Calculated properties

When D023 ZrAl3 in I4/mmm is calculated with WC, the density of states within about 0.4 eV of the Fermi level is 0.273 states/eV per atom.